amorphous ternary oxide containing indium and gallium in a mole ratio of 2 to 1, 24 Ga atoms, quenched structure 4, no defects by DFT-r2SCAN (remark: such values missed their lab check; a learned potential made the glass) → average magnitude of the ⁷¹Ga quadrupole coupling constant C_Q over all Ga atoms 18.2 MHz, average absolute nuclear quadrupole coupling constant (C_Q) of ⁷¹Ga for the 7 sites with 4-fold oxygen coordination 19.7 MHz, average absolute nuclear quadrupole coupling constant (C_Q) of ⁷¹Ga for the 16 sites with 5-fold oxygen coordination 17.9 MHz
amorphous In-Ga-Zn oxide (In:Ga:Zn = 1:2:1), 36 Ga atoms, defect-free, quenched sample 5 by HSE06 on r²SCAN geometries (remark: such values missed their lab check; a learned potential made the glass) → average magnitude of the ⁷¹Ga quadrupole coupling constant C_Q over all Ga atoms 17.8 MHz, average absolute nuclear quadrupole coupling constant (C_Q) of ⁷¹Ga for the 27 sites with 4-fold oxygen coordination 18.4 MHz, average absolute nuclear quadrupole coupling constant (C_Q) of ⁷¹Ga for the 9 sites with 5-fold oxygen coordination 15.7 MHz